## wurtzite GaN with Mg on 16.7% of the cation sites and Zr on 16.7% of the cation sites, (0001) film at +2% biaxial strain, one quasi-random Ga32Mg8Zr8N48 cell, uniform polarization reversal through the layered hexagonal structure
GGA-PBEsol results
remark: not checked against measurements
polarisation switching barrier: 223.2 meV per formula unit
E_reversed − E_initial (dopants fixed in place): -0.8 meV per formula unit
ferroelectric polarization P_s along c, half of the total reversal 2P_s: 108.5 μC/cm2

## O-covered Mo(110) (0.50 ML, threefold sites, 2×1), C atom (in C5HF6O2; bonded to 3 F and C; one of 2 alike) of reacted hexafluoroacetylacetone (enol) (split into C5HF6O2 (on Mo) and H (on O)), coverage = 0.89/nm2
PBEsol ΔSCF on r2SCAN+rVV10 geometries results
remark: not checked against measurements; other products may be lower
core-level C 1s binding-energy shift (relative to C bonded to 3 F and C in gaseous Hhfac, a mean over 2 such atoms, after adding the adsorbate-free surface's work function): -2.54 eV

## AlP (space group F-43m), cleavage on the (100) plane, cut between atomic planes 1.37 Å apart, with Al outermost on one side and P on the other
r2SCAN+rVV10 on r2SCAN geometries results
remark: not checked against measurements; may depend on the slab's thickness
ideal work of separation to form two surfaces relaxed with (1×1) periodicity: 5.49 J/m2
sum of the unrelaxed surface energies of the two cleavage faces (γ_1 + γ_2): 5.61 J/m2

## monolayer of SnS-type PbGeTe2 whose upper sublayer holds Ge and Te and whose lower sublayer holds Pb and Te, polar distortion along the in-plane diagonal, lattice fully optimized
r2SCAN+rVV10 results
remark: not checked against measurements
E_tot w.r.t. the polar form: 24.96 meV per 4-atom cell

## single Ti atom adsorbed on Ta(100)
r2SCAN+rVV10 results
remark: this method missed its lab check on barriers
ΔE_hop, easy direction: 0.723 eV

## atomic H adsorbed on amorphous Si3N4 with 4.3 NH2 and 4.3 NH per nm², adsorbate loading of 0.86 per nm²
rev-vdW-DF2//r2SCAN+rVV10 results
remark: not checked against measurements; a self-trapped state could be lower; one small patch, and a learned potential made the glass; the surface is metastable, as it has a lower form
energy of adsorption, negative when adsorption is favorable: -0.67 eV
binding energy relative to ½ H2 (negative = more stable than ½ H2): 1.76 eV

## a 6-layer stack of BN in Ab Bc Ab Ca Ab Bc stacking, sites lettered from the bottom, anions in capitals
optB86b-vdW results
remark: not checked against measurements; this method probably binds layers somewhat too strongly
per-interface interlayer cohesive energy: 25.66 meV/Å^2

## reactant complex of the gas-phase abstraction Al(CH3CH(CH3)O)(CH3)2 + NH2 → Al(CH3CH(CH3)O)(CH2)(CH3) + NH3, spin doublet
PW6B95-D3(BJ)//ωB97X-D3(BJ) results
remark: not checked against measurements
298 K enthalpy referenced to the isolated reactants: -124.0 kJ mol⁻¹

## amorphous In-Ga-Zn oxide (In:Ga:Zn = 1:4:1), Ga atom (bonded to 4 O; 3.55 Å from the defect) at an O vacancy (charge 0; the missing O was bonded to 1 In and 2 Ga; nearest metals Ga at 1.3 Å, In at 1.9 Å, Ga at 2.0 Å, Zn at 3.3 Å and Ga at 3.4 Å)
r²SCAN results
remark: not checked against measurements; a learned potential made the glass; with the core hole its sign may differ
Ga 1s BE shift (initial state only) vs. mean Ga BE of the defect-free film: -0.09 eV
Ga 1s binding energy shift in the initial-state approximation, relative to the same atom without the defect: -0.05 eV

## surface reaction Ni(CH3N(CH3)CH2C(CH3)O)(ads) → Ni(ads) + CH3N(CH3)CH2C(CH3)O(ads) on Ni2Al3(10-11) (Al termination)
rev-vdW-DF2 results
remark: this method puts whole depositions too far uphill
surface reaction energy ΔE, each adsorbate in its own cell: -0.29 eV

## F-43m InP host with nitrogen incorporated at 1.56% of the phosphorus lattice positions (3.1×10²⁰ cm⁻³), ordered neutral dopants, r2SCAN+rVV10 lattice parameters of the pristine host, spin-orbit coupling neglected
r²SCAN results
remark: not checked against measurements
ΔE_C on doping, lowest sublevel of the split edge: -0.280 eV
spectral weight (split conduction band edge, lowest level): 69 %
doping-induced shift of the second-lowest level of the split conduction band edge: 0.396 eV
spectral weight of the second-lowest sublevel of the split CBM: 29 %

## HfZrO4 (HZO) (space group Pc, monoclinic), Sc substituting for Hf next to N substituting for O, polar orthorhombic phase, Hf and Zr in alternate (001) planes, charge 0, on the O site with 2 Hf at 2.04 to 2.13 Å and 1 Zr at 2.17 Å, atom: O with 1 N at 1.52 Å, 1 Sc at 2.02 Å and 1 Zr at 2.13 Å, 1.5 Å from the defect
r²SCAN results
ground-state Bader charge of O: -0.93 e
Bader charge difference Δq of O (defective minus pristine crystal): 0.39 e